When Na2PdO2 (R-3m) is calculated with vdW-DF-cx (remark: doubtful: it includes the strain energy of another functional's geometry), the ΔH_f is -0.76 eV/atom. When manganese aluminum germanide (I4mm) is calculated with HISS, the theoretical smallest valence-to-conduction band gap at the same k-point is 2.532 eV. We ran r2SCAN meta-GGA on FeAlSc6O2 (Fm-3m) and found that its volume per atom is 16.7 Å³/atom. When GaCd2LiTe4 (I-42m) is calculated with DFT (PBEsol), the volume per atom is 31.7 Å³/atom.